First-principles data

Crystal & Space group & Case & Functional & Result \\
\hline
TiOsIn$_2$ & F-43m, no. 216 & - & SevenNet-l3i5 (machine-learned potential) & lowest optical phonon at the zone centre (negative if imaginary) -46.37 cm⁻¹ \\
V$_2$Cr$_3$ & I4/mmm, no. 139 & - & r2SCAN+rVV10 & volume 11.9 Å³/atom \\
zirconium orthogermanate (ZrGeO$_4$) & Cmmm, no. 65 & - & HSE06 & lattice constant a 6.505 Å; lattice constant b 6.664 Å; lattice constant c 3.059 Å; density 5.706 g/cm³; mean distance to the nearest neighbour 1.933 Å; shortest distance from Ge to its first shell of neighbours 1.877 Å \\
AlGaP2O8 & C2 & - & r²SCAN & mean distance from Ga to its 4 nearest neighbours 1.822 Å; mean distance from Al to its 4 nearest neighbours 1.738 Å \\
Cu$_2$ScGaS$_4$ & I-4, no. 82 & - & MS0 & volume 19.9 Å³/atom \\
Al5P3BiSb & R3m & - & HISS & calculated smallest direct gap 0.907 eV \\
B$_3$N$_2$P & I-4m2, no. 119 & - & LDA & energy of formation -0.94 eV/atom \\
TaRhAuMn & I-4m2, no. 119 & on the lattice of TaRhNiMn & PBEsol & density of states within about 0.4 eV of the Fermi level 0.638 states/eV per atom; highest zone-centre vibration of the computed cell 275.2 cm⁻¹; largest spin moment on one atom 2.463 μB \\